[DFT (r2SCAN)] amorphous InGaZnO4 of low density (5.24 g/cm³), Zn atom (bonded to 4 O at 1.89 to 2.05 Å) (the lower in coupling of 2 such), defect-free, quenched sample 1 (remark: such values missed their lab check; a learned potential made the glass): ⁶⁷Zn quadrupole coupling constant (C_Q) = 17.6 MHz, electric-field-gradient (EFG) asymmetry η = 0.72
[HSE06 on r2SCAN geometries] amorphous Ga-Zn oxide (Ga:Zn = 1:5), Zn atom (bonded to 4 O; 3.46 Å from the defect) at an O vacancy holding one H (charge -1; as H on metal; the missing O was bonded to 4 Zn; nearest metals Zn at 1.4 Å, Zn at 1.6 Å, Zn at 1.8 Å, Zn at 2.2 Å and Zn at 3.6 Å) (remark: such values missed their lab check; a learned potential made the glass; metals trap two of the electrons, and in HSE06 such forms are almost never as stable as charge +1): ⁶⁷Zn quadrupole coupling constant (C_Q) = -15.8 MHz
[r2SCAN with semicore states] amorphous 2:1:3 indium-gallium-zinc oxide, Zn atom (bonded to 4 O at 1.91 to 2.08 Å), undefected host, quenched structure no. 1 (remark: such values missed their lab check; a learned potential made the glass): ⁶⁷Zn quadrupole coupling constant (C_Q) = -18.7 MHz
[DFT (r2SCAN)] amorphous In-Ga-Zn oxide (In:Ga:Zn = 2:1:2), Zn atom (bonded to 4 O; 3.50 Å from the defect) at interstitial H (charge -1; as H on metal; nearest metals In at 1.9 Å, In at 2.0 Å, Zn at 3.1 Å, Zn at 3.3 Å and Zn at 3.5 Å) (remark: such values missed their lab check; a learned potential made the glass; usually not the lowest form at this charge; includes a lasting rearrangement of the glass): ⁶⁷Zn quadrupole coupling constant (C_Q) = -22.8 MHz, electric-field-gradient (EFG) asymmetry η = 0.79
[DFT (r2SCAN)] amorphous In-Zn oxide (In:Zn = 1:5), Zn atom (bonded to 4 O; 3.63 Å from the defect) at an O vacancy holding one H (charge +1; as H on metal; the missing O was bonded to 1 In and 4 Zn; nearest metals Zn at 1.8 Å, Zn at 2.2 Å, In at 2.2 Å, Zn at 2.6 Å and Zn at 2.7 Å) (remark: such values missed their lab check; a learned potential made the glass): ⁶⁷Zn quadrupole coupling constant (C_Q) = -19.2 MHz, electric-field-gradient (EFG) asymmetry η = 0.16
[r2SCAN with semicore states] amorphous 1:3:6 indium-gallium-zinc oxide, Zn atom (bonded to 4 O at 1.86 to 2.15 Å), undefected host, quenched structure no. 1 (remark: such values missed their lab check; a learned potential made the glass): ⁶⁷Zn quadrupole coupling constant (C_Q) = -28.9 MHz
[LAK on r2SCAN geometries] a-InZnO (In:Zn = 1:3), Zn atom (bonded to 5 O; to 4 O without the defect; 3.34 Å from the defect) at an O vacancy (charge +2; the missing O was bonded to 2 In and 2 Zn; nearest metals In at 2.1 Å, Zn at 2.6 Å, Zn at 2.6 Å, In at 2.7 Å and Zn at 3.2 Å) (remark: such values missed their lab check; a learned potential made the glass; includes a lasting rearrangement of the glass): ⁶⁷Zn quadrupole coupling constant (C_Q) = 31.1 MHz
[HSE06 on r2SCAN geometries] amorphous In-Ga-Zn oxide (In:Ga:Zn = 2:3:1), Zn atom (bonded to 4 O; to 5 O without the defect; 2.63 Å from the defect) at an O vacancy holding one H (charge -1; as H on metal; the missing O was bonded to 1 In, 2 Ga and 1 Zn; nearest metals Zn at 1.5 Å, Ga at 1.8 Å, Ga at 2.1 Å, Zn at 2.6 Å and In at 3.6 Å) (remark: such values missed their lab check; a learned potential made the glass; metals trap two of the electrons, and in HSE06 such forms are almost never as stable as charge +1): ⁶⁷Zn quadrupole coupling constant (C_Q) = 35.2 MHz
[DFT (r2SCAN)] a-GaZnO (Ga:Zn = 1:1), Zn atom (bonded to 4 O; 3.67 Å from the defect) at an O vacancy (charge 0; the missing O was bonded to 3 Ga; nearest metals Ga at 1.5 Å, Ga at 1.7 Å, Ga at 2.7 Å, Zn at 3.1 Å and Zn at 3.2 Å) (remark: such values missed their lab check; a learned potential made the glass): ⁶⁷Zn quadrupole coupling constant (C_Q) = 16.5 MHz, electric-field-gradient (EFG) asymmetry η = 0.79
[HSE06 on r2SCAN geometries] amorphous 1:3:2 indium-gallium-zinc oxide, Zn atom (bonded to 4 O; to 5 O without the defect; 2.32 Å from the defect) at an O vacancy holding two H (charge 0; as two H on metals; the missing O was bonded to 1 In, 1 Ga and 2 Zn; nearest metals Zn at 1.7 Å, Ga at 1.9 Å, Zn at 2.3 Å, In at 2.4 Å and Zn at 3.5 Å) (remark: such values missed their lab check; a learned potential made the glass): ⁶⁷Zn quadrupole coupling constant (C_Q) = 27.6 MHz
[HSE06 on r2SCAN geometries] amorphous In-Ga-Zn oxide (In:Ga:Zn = 5:1:6), Zn atom (bonded to 4 O; to 5 O without the defect; 2.36 Å from the defect) at an O vacancy (charge +2; the missing O was bonded to 1 In and 3 Zn; nearest metals Zn at 2.0 Å, In at 2.3 Å, Zn at 2.4 Å, Zn at 2.5 Å and In at 3.6 Å) (remark: such values missed their lab check; a learned potential made the glass): ⁶⁷Zn quadrupole coupling constant (C_Q) = 26.7 MHz
[HSE06 on r2SCAN geometries] amorphous In-Ga-Zn oxide (In:Ga:Zn = 4:2:3), Zn atom (bonded to 4 O; 3.92 Å from the defect) at interstitial H (charge -1; as a hydroxyl; nearest metals Zn at 2.4 Å, Zn at 2.4 Å, Ga at 2.5 Å, Zn at 2.6 Å and Ga at 2.8 Å) (remark: such values missed their lab check; a learned potential made the glass; it may ionize in a larger cell; metals trap two of the electrons, and in HSE06 such forms are almost never as stable as charge +1): ⁶⁷Zn quadrupole coupling constant (C_Q) = 20.1 MHz